transition-state theory with Eckart tunneling on PBE0-D3(BJ)//ωB97X-D3(BJ) predicts that the ligand-exchange reaction SiH(N(CH3)2)3 + Zn(C2H5)2 → Si(CH2CH3)(N(CH3)2)3 + ZnH(C2H5) in the gas phase (remark: not checked against measurements) has a log₁₀ of the second-order rate constant (cm³ molecule⁻¹ s⁻¹) in the infinite-pressure limit at 100 °C of -30.7, a log₁₀ of the second-order rate constant (cm³ molecule⁻¹ s⁻¹) in the infinite-pressure limit at 200 °C of -27.8, a log₁₀ of the second-order rate constant (cm³ molecule⁻¹ s⁻¹) in the infinite-pressure limit at 300 °C of -25.9 and a log₁₀ of the second-order rate constant (cm³ molecule⁻¹ s⁻¹) in the infinite-pressure limit at 400 °C of -24.6.